First-principles data

When Si interstitial at the 90° Shockley partial dislocation in cubic silicon (Fd-3m) (Burgers vector 1/6⟨112⟩, line along ⟨110⟩, glide plane (111), core structure: glide set, with the single-period reconstruction, one defect per 15.4 Å of line) is calculated with HSE06 on r²SCAN geometries (remark: the same calculation in r2SCAN missed its lab check; may include the metastable core's own relaxation), the binding energy to the dislocation (positive = attractive) for a mid-gap Fermi level, charge state 0 at the core and +2 in the bulk is 1.99 eV, the binding energy to the dislocation in charge state 0 (positive = attractive) is 2.29 eV and the binding energy to the dislocation in charge state -1 (positive = attractive) is 2.42 eV.
When substitutional Ge on the Si site at the C core of the basal 30° Shockley partial dislocation in hexagonal silicon carbide (P6_3mc) (4H polytype, Burgers vector 1/3⟨1-100⟩, line along ⟨11-20⟩, glide plane (0001), core structure: glide set, with its core atoms paired along the line, one defect per 12.3 Å of line) is calculated with dielectric-dependent r²SCAN hybrid on r²SCAN geometries (remark: the same calculation in r2SCAN missed its lab check in Si), the binding energy to the dislocation in charge state 0 (positive = attractive) is 0.25 eV.